DFT results

C4 Er1 Ta3 (space group Cmmm, no. 65) by r2SCAN (remark: 4f moments left out) => magnetic moment 0.00 μB/atom
Ba1 Nb16 O32 Sr7 (space group Cm, no. 8) by r2SCANh => magnetic moment 0.00 μB/atom
La1 Sc2 Te4 (space group Pnma, no. 62) by r2SCAN+rVV10 => magnetic moment 0.00 μB/atom
MnNbOF5·4H2O (space group P21) by r2SCAN+U+rVV10 => magnetic moment 0.00 μB/atom
As3 Sb1 Te6 (space group Cm, no. 8) by r2SCANh => magnetic moment 0.00 μB/atom
Al1 Ca3 N1 (space group Pm-3m, no. 221) by r2SCAN => magnetic moment 0.00 μB/atom
Ca4Sn4O11 (space group P1) by r2SCAN => magnetic moment 0.00 μB/atom
In2 Pb1 Y1 (space group P4/mmm, no. 123) by r2SCAN => magnetic moment 0.00 μB/atom
Ca1 O1 Ti3 (space group Cmcm, no. 63) by PBEsol => magnetic moment 0.00 μB/atom
Sr2La2O5 (space group Cmcm) by PBEsol => magnetic moment 0.00 μB/atom
As2 O8 Pb3 (space group R-3m, no. 166) by r2SCAN => magnetic moment 0.00 μB/atom
Fe1 Ho1 Si3 (space group I4mm, no. 107) by r2SCAN (remark: 4f moments left out) => magnetic moment 0.00 μB/atom